{"compound": "Si substitution for Al at the Al-terminated θ-CuAl₂(001) ∥ Ta-terminated WC-type TaN(0001) CSL interface", "system": "lowest-energy site, one solute atom per 1.08 nm², 3:15 surface unit cell match, twist angle 15°, TaN strain 0.1% and -3.7%", "method": "r2SCAN", "remark": "an idealized interface, with no sites tried inside the TaN", "shortest Si-Cu distance from the solute [Å]": 2.28, "shortest Si-Ta distance from the solute [Å]": 2.64, "shortest Si-Al distance from the solute [Å]": 2.74, "Bader charge of the Si solute [e]": -1.17, "local magnetic moment of the Si solute from Hirshfeld analysis [μ_B]": 0.00, "Si solute Voronoi volume [Å³]": 15.8}